We ran one-shot HSE06 on r²SCAN+rVV10 orbitals and geometries on a freestanding (100)-oriented monoclinic HfO2 (P21/c) thin film with a thickness of 6 cation layers (with 2 adsorbed H2O per face in a 27 Å² surface unit cell) (remark: the same calculation in r2SCAN+rVV10 missed its lab check) and found that its surface energy (mean of both faces, relative to the crystal and free H2O at 0 K) is 0.00 J/m² and its energy change from the bare film (per H2O taken up, negative if favorable) is -1.553 eV.
We ran r²SCAN+rVV10 on a free-standing (010) film of 6 cation layers cut from monoclinic (P21/c) Hf0.5Zr0.5O2 (Hf and Zr in alternate planes, with 1 × (O replaced by 2 F) on each face per 27 Å² cell) (remark: not checked against measurements) and found that its surface energy (mean of both faces, relative to the crystal and free HF and H2O at 0 K) is 0.37 J/m², its energy relative to the bulk monoclinic (P21/c) phase and free HF and H2O at 0 K is 102.6 meV per cation, its energy change from the bare film (per O replaced by 2 F, taking up HF and giving off H2O, negative if favorable) is -2.183 eV, its magnitude of the difference between its faces' vacuum levels is 0.27 eV and its change in ionisation energy from the bare film (from the bulk band edge, mean of both faces) is -0.02 eV.
We ran HSE06 on r²SCAN+rVV10 geometries on a t-ZrO2 (110) slab in vacuum (P42/nmc, 6 cation layers) (indices for (a, b, c) = (3.6, 3.6, 5.2) Å, 2 H2O(ads) per 26 Å² on each side) (remark: the same calculation in r2SCAN+rVV10 missed its lab check) and found that its surface energy (mean of both faces, relative to the crystal and free H2O at 0 K) is -0.12 J/m² and its energy change from the bare film (per H2O taken up, negative if favorable) is -1.570 eV.